Computed values

[HSE06 on r²SCAN geometries] amorphous phase of InGaZnO4 (3 K/ps quench), Ga atom (bonded to 4 O; 2.37 Å from the defect) at interstitial H (charge +1; as a hydroxyl; nearest metals Ga at 2.3 Å, Ga at 2.4 Å, In at 2.6 Å, Ga at 3.0 Å and Ga at 3.0 Å) (remark: such values missed their lab check; a learned potential made the glass): ⁷¹Ga NMR quadrupolar coupling parameter C_Q = -30.2 MHz